Q: What does r2SCAN give for Si-site Mn at the (101) twin boundary in NiSi (MnP structure type) (lowest-energy site, one solute atom per 1.01 nm²)?
A: The shortest Mn-Ni distance from the solute is 2.44 angstrom, the shortest Mn-Si distance from the solute is 2.70 angstrom, the Bader charge of the manganese solute is 0.83 e, the local magnetic moment of the Mn solute from Hirshfeld analysis is 3.93 μ_B and the V_Voronoi of the Mn solute is 14.8 Å3.

Q: What does rev-vdW-DF2 give for the reaction N2H4* → NH2NH* + H* on Ru(10-15) precovered with 8.9 O per nm² (1.35 nm² cell) (remark: this method missed its lab check on clean surfaces' barriers; the layer rearranges into a higher form than its reference, and a lower one may exist; the search may have missed a lower arrangement of the layer; any barrier to entering the layer is left out)?
A: The TS energy vs. gas-phase reactant is -0.83 eV.

Q: What does DD-PBE0 on HSE06 geometries give for Ta on Hf's site next to Y on Zr's site in HfZrO4 (Pc) (polar orthorhombic phase, Hf and Zr in alternate (001) planes, charge +1, spin 1/2, about C1 symmetry, nucleus: Y with 8 O at 2.19 to 3.02 Å, part of the defect, 2.38 Å from the atom with the most spin) (remark: a lower, rearranged state exists; the isotropic part lacks core polarization)?
A: The ⁸⁹Y Fermi contact coupling a_iso is 1.30 MHz and the A_dip(⁸⁹Y) (A∥ = A_iso + 2A_dip) is -0.55 MHz.

Task: estimate the RPBE result for GB diffusion of Hf in the Σ5 (210)[001] symmetric tilt GB of fcc Rh (remark: the same calculation in r2SCAN missed its lab check).
Answer: Hf–V pair migration energy along [1-20] (Rh sites) 2.00 eV and migration activation energy Em of interstitial(cy) Hf parallel to [001] 1.58 eV

Task: estimate the LC-ωPBE-D3(BJ)/SMD//B3LYP-D4 result for the aqueous cleavage of the Si-Si bond of Si(OH)3-SiH(SiH3)2 (a cluster model of silicon) by OH⁻ (3 further explicit waters, etchant at 1 mol/L, associative path) (remark: this method missed its lab check; the change with temperature is unreliable).
Answer: log10 of the Eyring rate constant per bond (s⁻¹) at 80 °C and 1 M etchant 4.8

Task: estimate the optB86b-vdW on r²SCAN geometries result for Os migration by the vacancy mechanism in Nb (Im-3m) (on Nb's site, paired with a vacancy of Nb) (remark: not checked against measurements).
Answer: migration energy for three-dimensional diffusion 1.98 eV, highest saddle-point energy for solute jumps, relative to the most stable solute–vacancy pair 1.98 eV and solute–vacancy binding energy (positive = attractive) 0.21 eV

Task: estimate the HSE06 ΔSCF result for an O atom (bonded to 3 Zr at 2.02 to 2.20 Å; 2.1 Å from the defect's centre; 5.1 Å into the amorphous Hf0.5Zr0.5O2 from the interface) at an O vacancy (charge +2; 5.6 Å into the amorphous Hf0.5Zr0.5O2 from the interface) in a stack of amorphous Hf0.5Zr0.5O2 on amorphous SiO2 (remark: atoms' shifts narrowly missed their lab check; one small model of the interface; includes a wider rearrangement of the stack).
Answer: O 1s chemical shift relative to the same atom in the absence of the defect 0.42 eV

Q: What does r2SCAN give for an In atom (bonded to 6 O; 2.99 Å from the defect) at interstitial H (charge +1; as a hydroxyl; nearest metals In at 2.6 Å, In at 2.7 Å, In at 2.8 Å, In at 2.9 Å and In at 3.0 Å) in amorphous indium-zinc oxide (2:1 In:Zn) (remark: such values missed their lab check, which had only other elements; a learned potential made the glass)?
A: The ¹¹⁵In quadrupole coupling C_Q (eQV_zz/h) is 197 MHz and the EFG tensor asymmetry is 0.79.

Q: What does r²SCAN+rVV10//rev-vdW-DF2 give for the elementary step CH3OH* → CH3* + OH* on Mo(110) at an Cl precoverage of 8.9 nm⁻² (A = 1.12 nm²) (remark: the same calculation in rev-vdW-DF2 missed its lab check on clean surfaces' barriers; the layer rearranges into a higher form than its reference, and a lower one may exist; it binds differently on the clean surface)?
A: The change in apparent activation energy relative to the clean surface, both measured from the gas phase is 1.07 eV.

Q: What does DD-PBE0 on HSE06 geometries give for Ge on C's site next to a vacancy of C in C (Fd-3m) (charge 0, spin 1, about D3d symmetry, nucleus: C with 4 C at 1.53 to 1.55 Å, 2.44 Å from the atom with the most spin, mean of 12 alike)?
A: The ¹³C isotropic hyperfine parameter a_iso is 4.49 MHz, the dipolar ¹³C hyperfine coupling constant T (A∥ = a_iso + 2T) is 1.29 MHz and the integrated spin magnetization in the atom's Voronoi volume is 0.017 electrons.

Task: estimate the transition-state theory with Eckart tunneling on ωB97M-V//ωB97X-D3(BJ) result for vapor-phase SiHCl insertion into a bond of SiH3N(CH3)2 producing CH3N(CH3)SiH2SiH2Cl (remark: this method missed its lab check on rates; overstated, as the saddle lies below the reactants; may be far slower at low pressure).
Answer: high-pressure-limit log₁₀(reaction efficiency per collision) at 100 °C -2.8, high-pressure-limit log₁₀(reaction efficiency per collision) at 200 °C -3.5, high-pressure-limit log₁₀(reaction efficiency per collision) at 300 °C -3.9 and high-pressure-limit log₁₀(reaction efficiency per collision) at 400 °C -4.1

Task: estimate the r²SCAN on HSE06 geometries result for a N substitutional on O complexed with a Sc substitutional on Hf in o-HfO2 (No. 29) (charge +1, spin 1/2, on the O site with 3 Hf at a mean 2.10 Å, about C1 symmetry, nucleus: Hf with 7 O at 2.05 to 2.41 Å, 3.22 Å from the atom with the most spin) (remark: the electron may be partly the host's own; the isotropic part lacks core polarization).
Answer: isotropic hyperfine coupling constant of ¹⁷⁷Hf 19.7 MHz and dipolar ¹⁷⁷Hf hyperfine coupling constant T (A∥ = a_iso + 2T) 1.92 MHz